r²SCAN run on Cu₇Au₃Al₄ (space group C2/m) finished: g(EF) = 0.28 per eV per atom
r²SCAN run on SmNi₂P₂ (space group I4/mmm) finished: g(EF) = 0.33 per eV per atom
r²SCAN run on Zr₆Co₁₆Al₇ (space group Fm-3m) finished: g(EF) = 0.69 per eV per atom
r²SCAN run on Sc₂CoSn₆ (space group Cmmm) finished: g(EF) = 0.43 per eV per atom